Calculated properties

wurtzite zinc telluride, (11-20) plane strained biaxially by +1.5% by CHGNet 0.3.0 (machine-learned potential) -> strain energy per atom 1.778 meV atom⁻¹, average in-plane stress (σxx + σyy)/2 (tensile > 0) 0.660 GPa
zinc-blende AlAs (space group F-43m), -3% biaxial strain in the (001) plane by DFT (PBEsol) -> lowest ω_opt(Γ) (< 0 if imaginary) 362.2 cm⁻¹, average high-frequency dielectric constant 9.470, mean long-wavelength refractive index 3.077, optical birefringence (extraordinary minus ordinary) 0.057; vs measured: unstrained AlAs (F-43m): electronic permittivity 8.16 (300 K), refractive index 3.2 (300 K)
Heusler Co2FeGe (space group Fm-3m, #225) by PBEsol+SOC (remark: doubtful: the average over energy may be far from the value at the Fermi level itself, and can even change the other way) -> D(E) averaged from about 0.2 eV below to about 0.2 eV above EF 1.144 states/eV per atom
Ni5Pd (space group C2/m, #12) by DFT (PBEsol) -> D(E) averaged from about 0.2 eV below to about 0.2 eV above EF 1.665 states/eV per atom, spin polarisation in the vicinity of the Fermi level -80.18 %, maximum local spin moment 0.679 Bohr magnetons
LiMgPt3Si (space group R3m, #160) by PET-OMAD-S (machine-learned potential) -> c44 52.50 GPa, Voigt-Reuss-Hill Poisson ratio ν_VRH 0.302, longitudinal sound velocity vl (polycrystalline) 4.601 km s⁻¹, vt (polycrystal) 2.452 km s⁻¹, Debye characteristic temperature from elastic data 327.0 K
NiO6PtSr2 (space group R-3, #148) by PET-OMat-S (machine-learned potential) -> lowest ω_opt(Γ) (< 0 if imaginary) 71.10 cm⁻¹
Ti2F3Br3 (space group Amm2) by r2SCAN+D3(BJ) -> ΔEf -2.5 eV atom⁻¹
O12Ti2W3 (space group Pbcn, #60) by r2SCAN meta-GGA -> ΔEf -2.6 eV atom⁻¹
PdNi2 (space group C2/m) by DFT (PBEsol) -> volumetric mass density 10.40 g cm⁻³, average nearest-neighbor distance 2.468 angstrom, unit-cell parameter a 8.180 angstrom, unit-cell edge length b 3.597 angstrom, length of lattice vector c 5.154 angstrom, angle β between the conventional lattice vectors a and c 109.5 degrees
Pb4Se7Zn3 (space group R3m, #160), under 1 GPa by DFT (PBEsol) -> (V − V0)/V0 -1.535 %
Sr3Cr2O8 (space group R-3m), +1.5% uniaxial strain along [0001], other dimensions held by DFT (PBEsol) (remark: doubtful: differences from other cells or methods may come from unequal k-meshes, smearings or other settings) -> maximum local spin moment 0.722 Bohr magnetons
O8Sn3Sr2 (space group C2/m, #12) by GW (G₀W₀@PBEsol) -> computed electronic band gap 4.2 eV